Simulation summary

formula  space group  case  functional  remark  result  measured
rhombohedral Fe3CdSn  R3m, no. 160  +1.5% biaxial strain in the (0001) plane, other dimensions held  DFT-PBE  -  avg. NN distance r_NN 2.585 Å; shortest Sn–X distance (X in the first shell) 2.699 Å; longest Sn–neighbour distance in the first coordination sphere 3.108 Å  -
Ge2SnSiO8  P1  -2.25% biaxial strain in the (001) plane, other dimensions held  DFT-PBEsol  -  avg. NN distance r_NN 1.715 Å; shortest Sn–X distance (X in the first shell) 1.933 Å; longest Sn–neighbour distance in the first coordination sphere 1.947 Å  -
Bi4Se3S3  -  sheet  DFT-PBEsol  -  avg. NN distance r_NN 2.668 Å; thickness between the outermost atoms 3.396 Å; a-axis lattice constant 4.046 Å; length of lattice vector b 11.97 Å; average of the 3 shortest interatomic distances from the Bi site 2.781 Å  -
GaSbSe2Te  -  two-dimensional crystal  DFT-PBEsol  -  avg. NN distance r_NN 2.718 Å; thickness between the outermost atoms 6.719 Å; a-axis lattice constant 3.935 Å; average of the 6 shortest interatomic distances from the Ga site 2.752 Å  -
ReSSe  -  two-dimensional crystal  DFT-PBE  -  avg. NN distance r_NN 2.442 Å  -
AsSbSeTe2  -  two-dimensional crystal  DFT-PBEsol  -  avg. NN distance r_NN 2.863 Å; thickness between the outermost atoms 6.788 Å; a-axis lattice constant 4.028 Å; average of the 6 shortest interatomic distances from the As site 2.818 Å  -
trigonal InGaPAs  P3m1, no. 156  +3% biaxial strain in the (0001) plane, other dimensions held  DFT-PBE  -  avg. NN distance r_NN 2.534 Å; shortest In–X distance (X in the first shell) 2.599 Å; longest In–neighbour distance in the first coordination sphere 2.707 Å  -
hexagonal hafnium diboride  P6/mmm, no. 191  on the lattice of TaB2  DFT-PBE  -  avg. NN distance r_NN 2.008 Å; average of the 12 shortest interatomic distances from the Hf site 2.444 Å  -
ordered AlTe0.5Se0.5  -  two-dimensional crystal  DFT-r2SCAN  -  avg. NN distance r_NN 2.553 Å; thickness between the outermost atoms 4.967 Å; a-axis lattice constant 3.929 Å; average of the 4 shortest interatomic distances from the Al site 2.569 Å  -
orthorhombic ordered Na0.75Rb0.25F  Imma, no. 74  Imma order with 50% unlike pairs  DFT-PBE  doubtful  avg. NN distance r_NN 2.419 Å  -
damiaoite (PtIn2)  -  -  DFT-PBEsol  -  avg. NN distance r_NN 2.755 Å; a-axis lattice constant 6.362 Å; average of the 4 shortest interatomic distances from the In site 2.755 Å  a = 6.366 Å (cubic)
orthorhombic AuCuAl4  Cccm, no. 66  +2.4% uniaxial strain along [100], other dimensions held  DFT-PBEsol  -  avg. NN distance r_NN 2.613 Å; shortest Cu–X distance (X in the first shell) 2.578 Å; longest Cu–neighbour distance in the first coordination sphere 2.664 Å  -